First-principles data

* IrSn₂ (Fm3̄m), Be atom occupying a Sn lattice site, dopant: Be, 6.25%: MS-B86bl DOS near E_F (about ±0.4 eV) 0.466 states/eV per atom
* NiRhSb₂Ti₂ (R3m), Ga atom occupying a Sb lattice site (next to 3 Ni, 1 Rh and 6 Ti), substitution level 1/8: vdW-DF-cx DOS near E_F (about ±0.4 eV) 0.772 states/eV per atom
* CoGe₄Ir (P4/mmm), Pt atom occupying an Ir lattice site, substitution level 1/4: r2SCAN+SOC DOS near E_F (about ±0.4 eV) 0.358 states/eV per atom
* sudovikovite (PtSe₂), Sn atom occupying a Se lattice site, substitution level 1/18: rev-vdW-DF2 DOS near E_F (about ±0.4 eV) 0.260 states/eV per atom
* TaNbSn4 (I4/mcm), neutral Nb-on-Sn antisite, 24-atom cell: MS-PBEl DOS near E_F (about ±0.4 eV) 0.602 states/eV per atom
* AlSb (Cmcm): DFT (LDA) DOS near E_F (about ±0.4 eV) 0.305 states/eV per atom
* HgIn₄Se₃ (Pmn2₁), neutral antisite Hg on the In sublattice (site 1 of 3), supercell of 32 atoms: HISS DOS near E_F (about ±0.4 eV) 0.217 states/eV per atom
* Ca₅Ga₂In (I4/mcm): DFT (PBEsol) DOS near E_F (about ±0.4 eV) 0.841 states/eV per atom, Voigt–Reuss–Hill shear modulus 18.63 GPa, modulus of elasticity (Hill average) 46.91 GPa, elastic modulus C11 48.23 GPa, elastic modulus C12 28.30 GPa, elastic modulus C13 23.87 GPa